Computed values

Task: estimate the LDA result for AlNb2C MAX phase (#194).
Answer: density of states within about 0.2 eV of the Fermi energy 0.405 states/eV per atom

Q: What does r²SCAN give for cadmium(II) sulfide (CdS) (#156) (+1.5% equibiaxial strain in (0001))?
A: The lattice parameter a is 4.224 Å, the length of lattice vector c is 33.48 Å, the ρ_calc is 4.638 g/cm^3, the mean nearest-neighbour (NN) spacing is 2.556 Å, the shortest bond length from S to its first coordination sphere is 2.555 Å and the first-shell S bond distance (max.) is 2.565 Å.
Experimentally, unstrained CdS (greenockite, P63mc) has a density of 4.8 g/cm³ (specific gravity of mineral).

Task: estimate the GGA-PBE result for VWO5 (I4mm) (on the lattice of HfWO5).
Answer: magnetic moment 0.14 Bohr magnetons per atom

Q: What does GGA-PBE give for MoScN3 (#99)?
A: The calculated bandgap energy is 0.00 eV.